Computed values

Crystal & Symmetry & System & Functional & Remark & Result \\
\hline
MnTaTe2 & P21/c, no. 14 & freestanding sheet, layer count 1 & LDA & - & density of states N(E) averaged over approximately E_F ± 0.2 eV 0.743 states/eV per atom; near-E_F spin polarization 22.03 %; highest spin moment of any atom 0.600 μB \\
Ba2CuO4 & I4/mmm & (001) surface, 19.1 Å film & PBEsol & - & density of states N(E) averaged over approximately E_F ± 0.2 eV 0.644 states/eV per atom \\
Sn2V & P6222, no. 180 & (0001) facet, 4.9 Å thick layer & HSE06 & doubtful & density of states N(E) averaged over approximately E_F ± 0.2 eV 0.442 states/eV per atom \\
CaSr2 & I4/mmm, no. 139 & (110) facet, 8.7 Å thick layer & HSE06 & - & density of states N(E) averaged over approximately E_F ± 0.2 eV 1.063 states/eV per atom \\
Fe2VW & P4/mmm, no. 123 & (110) facet, 5.8 Å thick layer & r2SCAN & doubtful & density of states N(E) averaged over approximately E_F ± 0.2 eV 0.882 states/eV per atom; near-E_F spin polarization -32.08 %; highest spin moment of any atom 2.220 μB \\
Mo3Nb2Ta & Cmmm, no. 65 & (010) facet, 6.9 Å thick layer & r2SCAN & - & density of states N(E) averaged over approximately E_F ± 0.2 eV 0.942 states/eV per atom \\
CoTi3 & Imm2, no. 44 & (100) facet, 8.6 Å thick layer & r2SCAN & - & density of states N(E) averaged over approximately E_F ± 0.2 eV 1.297 states/eV per atom \\
MgPdRhZn & F-43m, no. 216 & (110) facet, 8.6 Å thick layer & r2SCAN+SOC & doubtful & density of states N(E) averaged over approximately E_F ± 0.2 eV 0.309 states/eV per atom \\